First-principles data

| Crystal | Symmetry | System | Theory | Remark | Result |
|---|---|---|---|---|---|
| aqueous species AlF(H2O)5²⁺ | - | oct., spin mult. 1 | B3LYP-D4/C-PCM with 12 explicit outer waters | - | d_avg(Al–F) 1.791 Å; average aluminum–water bond length 1.920 Å; number of hydrogen bonds accepted from the solute by outer-shell water molecules 9; hydrogen-bond number NHB (donor: outer waters, acceptor: solute) 2 |
| α-Al2O3 | R-3c | Ca migration by the interstitial mechanism, path: the lowest for long-range travel, charge +2 | PBEsol | not checked against measurements | activation energy for migration 3.23 eV; ΔVm (> 0 if the migration barrier rises under compression) 7.0 Å^3; strain derivative of the migration barrier for biaxial strain in the (001) plane (tensile positive) 268 meV/%; minimum strain derivative of the migration barrier over orientations, uniaxial stress along [100] (tensile strain positive) 73 meV/%; highest change in migration barrier per unit tensile strain over all orientations, uniaxial stress along [100] 107 meV/% |
| reaction Ir(EtCp)(chd)* + O* → Ir(cyclo[CH2CHCHCHCHCH])(EtCp)* + OH* on Ir(111) | - | chd: 1,3-cyclohexadiene | RPBE//rev-vdW-DF2 | - | Ea relative to separately adsorbed reactants 0.86 eV |
| gas-phase dissociative electron attachment e⁻ + TaMeCl4 → TaMeCl3⁻ + Cl | - | - | r2SCAN-D4//ωB97X-D3(BJ) | not checked against measurements; a ground state's spin is unsure | thermodynamic energy threshold E_thr at 0 K 2.68 eV |
| a-SiCN:H with 39 at.% H (modeled as Si36N22C28H54) | - | reaction Si-H + HF → Si-F + H2 of one molecule with one Si-H bond, one representative bond, length 1.47 Å, reacting Si center with 1 H and 3 N neighbors, departing H with 1 Si | transition-state theory on r2SCAN+rVV10 | not checked against measurements; the glass is a bond-switching model; no tunnelling or back reaction | lg A at 900 °C (prefactor A in s⁻¹, incl. ZPVE contribution) 12.9 |
| Si(100)-(2×1):H, one H per surface dimer atom | - | reaction Si-H* + MoOCl4 → Si-MoOCl3* + HCl (ligand exchange on a hydrogen-ended surface), cell cross-section 1.18 nm² parallel to the surface | r2SCAN+rVV10 | a more strongly bound state lies off this path | zero-point vibrational energy (ZPVE) correction to the barrier height, measured from the adsorbed state -0.07 eV; zero-point vibrational energy (ZPVE) correction to the adsorption energy of the reactant before it reacts 0.00 eV |
| the gas-phase ligand exchange Mo((CH3)3CN)2(N(CH3)2)2 + Si2H6 → MoH((CH3)3CN)2(N(CH3)2) + CH3N(CH3)SiH2SiH3 | - | - | PBE0-D3(BJ)//ωB97X-D3(BJ) | not checked against measurements | ΔrH(298 K) 19.0 kJ/mol |
| amorphous oxide with a metal composition of In:Ga:Zn = 2:1:3 | - | Zn atom (neighbours O at 1.93, 2.09 and 2.12 Å; H at 1.62 Å; nearest metal Zn at 2.94 Å; 1.62 Å from the defect) at an O vacancy holding two H (charge 0; as two H on metals; the missing O was bonded to 1 In, 1 Ga and 2 Zn; nearest metals Ga at 1.9 Å, Zn at 2.1 Å, Zn at 2.1 Å, In at 2.4 Å and Zn at 3.3 Å) | r2SCAN ΔSCF | not checked against measurements; a learned potential made the glass | ΔBE(Zn 2p) relative to the Zn mean in the defect-free film 0.66 eV |
| aqueous species Ba(H2O)9²⁺ | - | capped square antiprismatic, singlet | B3LYP-D4/C-PCM with 12 explicit outer waters | - | average barium–water bond length 2.904 Å; mean number of H-bonds donated by the solute to the outer waters 16.5; average number of solute–outer water hydrogen bonds with the solute as acceptor 7.5 |
| amorphous Si3N4 with 4.3×10¹⁴ cm⁻² NH2 and 4.3×10¹⁴ cm⁻² NH | - | tetraisopropoxohafnium adsorbed on a full inhibitor layer of acetic acid (bound by AcOH + NH2* → C2H3O2* + NH3; 4.3 per nm²), cell footprint 1.16 nm² | rev-vdW-DF2//r2SCAN+rVV10 | not checked against measurements; crowded by its periodic images; one patch of a glass that a learned potential made; the slab has a lower form | energy of molecular adsorption, with negative values meaning bound -0.85 eV |
| gaseous B(NMe2)2 | - | name: bis(dimethylamido)boron | CCSD(T)//ωB97X-D3(BJ) | not checked against measurements; the ion is at best metastable | adiabatic EA 0.01 eV; VDE of the anion 0.28 eV |
| one K atom on substrate-free monolayer 1H-WS2 with an isolated O_S point defect in the top S sublayer | - | at its adsorption site for approach from above, sheet supercell of 81 atoms | HSE06+rVV10 on r2SCAN+rVV10 geometries | the spin state depends on the k-mesh | HOMO energy relative to the vacuum level on the atom's side -3.32 eV; lowest unoccupied eigenvalue aligned to the electrostatic vacuum potential on the atom's side -3.08 eV |
| cubic yttrium oxide | Ia-3 | Pb at the Y position (Pb_Y), Wyckoff 8a site, 6-fold coordinated by O, mean neighbour distance 2.28 Å | r2SCAN | - | QTAIM charge of the Pb atom with the defect in the +1 charge state 2.10 e; QTAIM charge of the Pb atom with the defect in the -1 charge state 1.31 e; QTAIM charge of the Pb atom with the defect in the -2 charge state 0.80 e; QTAIM charge of the Pb atom with the defect in the -3 charge state 0.25 e |
| HfCl4 on free-standing graphene | - | 0.77 intact molecules per nm² | RPBE-D3//r2SCAN+rVV10 | not checked against measurements | adsorption energy, negative when adsorption is favourable -0.42 eV |
| polar orthorhombic (Pca21) ZrO2 with Ti on 6.25% of the cation sites | - | clamped to the polar phase's (111) plane at +1% biaxial strain, in its own lowest orientation, one quasi-random Zr30Ti2O64 cell | r2SCAN+rVV10 | - | volume/cation 34.01 Å^3; mean biaxial stress (tension positive) 2.6 GPa |
| a-MoO3 with 4.1 OH/nm² (Mo native oxide model) | - | reaction O-H* + Hf(NO3)4 → O-Hf(NO3)3* + HNO3, cell footprint 1.46 nm² | HSE06-D3(BJ)//r2SCAN+rVV10 | not checked against measurements; one patch of a glass that a learned potential made | reaction energy to the adsorbed products, relative to the separated reactants -0.33 eV |
| cyclo-C(CH2CH3)CH2CH2CH2CH2CH2 adsorbed on Ru(0001) | - | - | optB88-vdW//rev-vdW-DF2 | the same calculation in rev-vdW-DF2 missed its lab check | formation energy referenced to gas-phase CH4 and H2 4.80 eV |
| aluminum and tantalum co-doped HfO2, monoclinic P21/c polymorph, 12.5% and 12.5% of cation sites respectively | - | zero pressure, one Hf24Al4Ta4O64 SQS | PBEsol | - | average clamped static dielectric constant 19.4; minimum principal static dielectric constant (clamped, constant strain) 16.1; second-largest principal static permittivity at constant strain 20.1; largest principal static dielectric constant at fixed strain 21.8 |
| added Mo atom in a-GeO2 | - | averaged over cells with only the lowest-energy site of each counted | DD-PBE0 on r2SCAN geometries | not checked against measurements; a learned potential made the glass | charge-state transition level (+/0) referenced to the VBM 4.96 eV |
| the reaction Ta(NH2)F2* → Ta(NH2)F* + F* on N-terminated ε-TaN(10-11) | - | - | r2SCAN+rVV10//rev-vdW-DF2 | this method puts whole depositions too far uphill | reaction energy relative to isolated adsorbed species, without coadsorbate interactions -0.27 eV |
| CH2OH(a) → CHOH(a) + H(a) on the Al-terminated (110) face of Al3Ta | - | - | optB88-vdW//rev-vdW-DF2 | not checked against measurements | reaction energy relative to isolated adsorbed species, without coadsorbate interactions 1.08 eV |
| amorphous oxide with a metal composition of In:Ga:Zn = 1:1:2 | - | O atom (neighbours Ga at 1.91 Å (which has 5 O), Zn at 1.92 Å (4 O), In at 2.09 Å (6 O), Zn at 2.43 Å (5 O)), pristine, quenched model 3, 1 eV broadening, energies calibrated against the measured ZnO peak | LAK with a full core hole on r2SCAN geometries | such values missed their lab check; a learned potential made the glass | O K-edge onset energy (σ = 0.25 Mb) 531.99 eV; spectral centroid Ec of the oxygen K-edge absorption in the range 528 to 548 eV 538.67 eV; 1st peak energy in O K-XANES (of 4 peaks) 533.6 eV; energy of the 2nd of 4 peaks in the O K-edge XANES 535.9 eV; O K-edge XANES peak position (peak 3 of 4) 539.0 eV; oxygen K-edge absorption peak energy (4th of 4 peaks) 544.8 eV |
| clean amorphous InGaZnO4 surface | - | F atom (bonded to W; one of 4 alike) of intact adsorbed WF6, 0.86 nm⁻² coverage | PBEsol ΔSCF on r2SCAN+rVV10 geometries | its lab check passed, but had no case like this; one small patch, and a learned potential made the glass; partly dissociated, with a bond stretched by over 18%; a bond of the surface opens; less sure, as electrons probably drifted into a level that the hole pulls down | EB(F 1s) (adsorbate-free surface E_vac = 0, calibrated to one experimental line) 691.33 eV |
| diffusion of the interstitial O along the Σ5 (310)[001] symmetric tilt grain boundary in CsCl-type NiAl | - | - | PBEsol | not checked against measurements | Em along [001] 0.85 eV; Em along [1-30] 1.70 eV; migration barrier along the easiest direction, referenced to bulk 0.69 eV; migration barrier in the easiest direction minus the bulk's, plus the segregation energy -1.19 eV |
| reaction Rh(CH2CHCHCH2)(Cp)* + O* → Rh(CH2CHCCH2)(Cp)* + OH* on Rh(211) | - | - | harmonic transition-state theory on rev-vdW-DF2 | this method missed its lab check on barriers | lg(kf/s⁻¹) at 200 °C, site-normalised, unit coverages 0.8; lg(kf/s⁻¹) at 300 °C, site-normalised, unit coverages 2.8; lg(kf/s⁻¹) at 400 °C, site-normalised, unit coverages 4.2; log10 of the reverse rate constant in s⁻¹ at 300 °C, per site at unit coverages -4.5 |
| CsCl-type LuIr | - | r2SCAN-relaxed structure | r2SCAN + Boltzmann transport with a constant mean free path | not checked against measurements | orbital MR (B ⊥ I, Bλ = 100 T nm, three-axis average) 5.6 %; orbital MR (B ⊥ I, Bλ = 1000 T nm, three-axis average) 94 %; longitudinal Lorentz-force magnetoresistance Δρ/ρ0 (three-axis mean, B × mean free path = 100 T nm) 0.38 %; longitudinal Lorentz-force magnetoresistance Δρ/ρ0 (three-axis mean, B × mean free path = 1000 T nm) 2.3 % |
| La/W co-substituted Pca2₁ HfO2 (La on 6.25% of cation sites, W on 3.12% of cation sites) | - | stress-free, single Hf29La2WO64 special quasirandom structure, collective polarization reversal through the Pbcm intermediate with oxygen crossing the cation planes | PBEsol | not checked against measurements | energy barrier for polarization reversal 153.5 meV per formula unit; energy of the polarization-reversed state with respect to the starting state, for a fixed dopant arrangement 2.5 meV per formula unit; Ps along c (ΔP/2) 68.3 μC cm⁻² |
| vacuum-separated HfO2 (100) slab containing 6 cation planes and constructed from the antipolar orthorhombic structure (space group Pbca) | - | Miller indices referred to a 10.0 × 5.2 × 5.0 Å cell, 3 H2O adsorbed per 26 Å² surface cell on each side | HSE06 on r2SCAN+rVV10 geometries | not checked against measurements | excess energy over the bulk monoclinic (P21/c) polymorph and free H2O molecules at 0 K -22.1 meV per cation; energy of the uncleaved crystal above the bulk monoclinic phase (space group P21/c) 57.8 meV per cation |
| SiOCH, modeled as methylated amorphous SiO2 with 2.8 Si-CH3 and 1.4 OH per nm² | - | dichlorobis(cyclopentadienyl)hafnium adsorbed, cell footprint 1.45 nm² | r2SCAN+rVV10 | not checked against measurements; one patch of a glass that a learned potential made; the slab may have a lower form | energy of molecular adsorption, with negative values meaning bound -0.89 eV |
| clean W(100) | - | one impact of a neutral 25 eV He atom, target at 0 K, bombarded at normal incidence, line of incidence 1.29 and 1.64 Å from two W atoms in the top surface plane, depth zero at the highest host atom, negative on the vacuum side | r2SCAN molecular dynamics | one trajectory, not a mean | kinetic energy carried by the projectile 12.5 fs into the trajectory 14.27 eV; kinetic energy carried by the projectile 15.2 fs into the trajectory 11.20 eV; kinetic energy carried by the projectile 27.4 fs into the trajectory 13.96 eV; kinetic energy carried by the projectile 37.4 fs into the trajectory 4.70 eV; kinetic energy carried by the projectile 38.9 fs into the trajectory 11.46 eV; kinetic energy carried by the projectile 50 fs into the trajectory 8.89 eV |
| Zr3Ga5 | Cmcm | r²SCAN geometry, b < a < c setting | r2SCAN + SOC | - | vF (Fermi-surface average) 4.60 ×10⁵ m/s |
| Al(CH3)3 adsorbed on Al/Rh-terminated RhAl(110) | - | - | rev-vdW-DF2 | this method missed its lab check | surface binding energy of the adsorbate, Eb (negative if bound) -1.47 eV; ΔEf (vs. Al(s), CH4(g), H2(g)) 0.54 eV |